Computed values

- polar orthorhombic HfO2 in Pca2_1, (Ta_Hf + Si_Hf) complex: HSE06 hybrid DFT (remark: the host may rearrange around Si_Hf–Ta_Hf(+3); shallow levels aren't counted) highest stable charge 3 e
- (110) ordered CoGa0.75Al0.25 surface in P4/mmm, Co4Ga3Al-terminated, with Co4Ga3Al beneath: r2SCAN meta-GGA surface energy 1.76 J/m2
- Ag1 Bi1 F4 in P4/mmm, H_i center: DD-RSH-CAM transition level above valence band (+1/-1) 4.93 eV, transition level below conduction band (+1/-1) 1.17 eV
- Ba5 Sn1 Te6 in C2/m, In_Sn center: HSE06 hybrid DFT (remark: further charges may be stable) transition level above valence band (+1/-1) 0.91 eV, transition level below conduction band (+1/-1) 1.39 eV
- Se1 Zr2 in Pnnm: r2SCAN meta-GGA nearest neighbours (Zr–Se) 2.74 Å
- aluminium cyclohexaphosphate (AlP3O9), (010) slab, O-terminated, with PO3 beneath, from the bulk band edges: r2SCAN meta-GGA ionization energy 9.73 eV
- BaSi6ON8 in Imm2, Al on Si's site, site 4d at 0 0.34 0.46: r2SCAN with HSE06 band edges (remark: further charges may be stable) transition level above valence band (0/-1) 0.90 eV, transition level below conduction band (0/-1) 4.73 eV
- (100) B2 Ta3 surface in P4/mbm, Ta-terminated, with B beneath: r2SCAN meta-GGA work function 4.15 eV
- Cu1 K1 S3 Zr1 in Cmcm, Cu_K center, in the growth limit that most favours this defect: r2SCAN with HSE06 band edges formation energy with Fermi level in mid gap 0.45 eV
- As2 O1 Sr4 in I4/mmm, O_As center: r2SCAN+rVV10 with HSE06 band edges unpaired electrons (charge +1) 0.00, unpaired electrons (charge 0) 1
- (100) Ge1 Hg2 O4 surface in Fddd, terminated by 2 O, with Hg2Ge beneath, from the bulk band edges: r2SCAN meta-GGA ionization energy 7.08 eV
- ordered Mg0.75Hg0.25Se in Pmn2_1, Mg_i center: r2SCAN+rVV10 with HSE06 band edges (remark: further charges may be stable) transition level above valence band (+2/+1) 1.25 eV, transition level below conduction band (+2/+1) 1.32 eV, transition level above valence band (+1/0) 1.37 eV, transition level below conduction band (+1/0) 1.20 eV
- Bi4Te3S3 in R3m, Te vacancy, site 3a at 0 0 0.19, in the growth that favours it most: r2SCAN+rVV10 with HSE06 band edges (remark: further charges may be stable) formation energy with Fermi level in mid gap 0.47 eV
- (10-12) O6 Sn1 V2 surface in P-31m, O-terminated, with V, O and O beneath: r2SCAN meta-GGA outer atoms move out from slab middle (O) 0.12 Å
- Na3NdSc2Te6 in C2/m, Nd on Na's site, site 2a at 0 0 0, in the growth that favours it most: r2SCAN+rVV10 with HSE06 band edges (remark: further charges may be stable) formation energy with Fermi level at valence band top (charge +2) -2.06 eV, formation energy with Fermi level at valence band top (charge +1) -0.66 eV, formation energy with Fermi level at valence band top (charge 0) 0.83 eV
- CuRh2SSe3 in Fd-3m, random alloy: r2SCAN meta-GGA volume 18.8 Å³/atom